Crystal	Symmetry	Functional	Result
YPt2Si (yttrium platinum silicide)	Cmcm	DFT (r2SCAN)	small-sphere absorption in water over the 400–700 nm range 12 μm²/μm³; small-sphere absorption in water over the 700–1350 nm range 5.5 μm²/μm³
SrPtAu2In	Imm2	DFT (r2SCAN)	per-atom electron population of the occupied In(5p) states 2.2; occupied In 5p band center relative to the Fermi level -3.57 eV
intermetallic NiPt2	P-3m1	hybrid DFT (HSE06)	computed energy band gap 0.00 eV
intermetallic Ni6Rh5Cu	Cmmm	DFT (r2SCAN)	net magnetization 0.83 μ_B/atom